Relaxed structures from a DFT study of the gas-phase reaction Mo(CO)5 + SiH3NHSiH3 → MoH(N(SiH3)2)(CO)5; second reactant: a molecular model of an imide bridge, surface modeled: silicon nitride

They can include metastable forms and fragments. Learned potentials proposed many of the starting structures.

A free molecule (5 C, 7 H, 1 Mo, 1 N, 5 O and 2 Si atoms, singlet), relaxed in ωB97X-D3(BJ):
21
pbc="F F F"
Mo 0.731 0.735 -0.274
C 0.715 0.172 -2.261
O 0.792 -0.047 -3.375
C 0.917 1.442 1.659
O 1.101 1.915 2.677
C 2.03 -0.853 0.161
O 2.683 -1.742 0.409
C -1.148 1.695 -0.475
O -2.193 2.118 -0.549
C 1.477 2.476 -0.894
O 1.901 3.482 -1.254
H 2.381 1.218 -0.486
Si -1.287 -1.817 -0.933
H -1.971 -1.048 -2.017
H -2.252 -2.818 -0.4
H -0.176 -2.56 -1.604
N -0.704 -0.788 0.291
Si -1.148 -0.882 1.93
H -2.132 -1.972 2.176
H 0.036 -1.125 2.81
H -1.751 0.399 2.41
